interstitial H in amorphous In-Zn oxide (In:Zn = 1:1), mean over sites | hybrid DFT (HSE06) (remark: a learned potential made the glass; not checked against measurements; some of its traps are shallow in r2SCAN, and may ionise in a larger cell) | total energy of the O–H configuration with two electrons trapped nearby minus that of the hydride, both at charge -1 -0.48 eV
H at an interstitial site in amorphous InGaZnO₄ formed by cooling at 3 K/ps, averaged over sites | HSE06 (relaxed in HSE06) (remark: a learned potential made the glass; not checked against measurements; some of its traps are shallow in r2SCAN, and may ionise in a larger cell) | total energy of the O–H configuration with two electrons trapped nearby minus that of the hydride, both at charge -1 -0.30 eV
H_i defect in amorphous In-Zn oxide, cation ratio In:Zn = 5:1, averaged over sites | hybrid DFT (HSE06) (remark: a learned potential made the glass; not checked against measurements; some of its traps are shallow in r2SCAN, and may ionise in a larger cell) | total energy of the O–H configuration with two electrons trapped nearby minus that of the hydride, both at charge -1 -0.54 eV
interstitial hydrogen in amorphous indium gallium zinc oxide (In:Ga:Zn = 2:1:2), averaged over sites | HISS (remark: a learned potential made the glass; not checked against measurements; some of its traps are shallow in r2SCAN, and may ionise in a larger cell) | total energy of the O–H configuration with two electrons trapped nearby minus that of the hydride, both at charge -1 -0.34 eV
H_i defect in amorphous In-Ga oxide, cation ratio In:Ga = 1:2, averaged over sites | DD-PBE0 (remark: a learned potential made the glass; not checked against measurements; some of its traps are shallow in r2SCAN, and may ionise in a larger cell) | total energy of the O–H configuration with two electrons trapped nearby minus that of the hydride, both at charge -1 -0.31 eV
interstitial H in amorphous In-Ga-Zn oxide (In:Ga:Zn = 2:1:1), mean over sites | DD-PBE0 (remark: a learned potential made the glass; not checked against measurements; some of its traps are shallow in r2SCAN, and may ionise in a larger cell) | total energy of the O–H configuration with two electrons trapped nearby minus that of the hydride, both at charge -1 -0.46 eV
interstitial hydrogen in amorphous indium gallium zinc oxide (In:Ga:Zn = 3:2:1), averaged over sites | HSE06 (relaxed in HSE06) (remark: a learned potential made the glass; not checked against measurements; some of its traps are shallow in r2SCAN, and may ionise in a larger cell) | total energy of the O–H configuration with two electrons trapped nearby minus that of the hydride, both at charge -1 -0.48 eV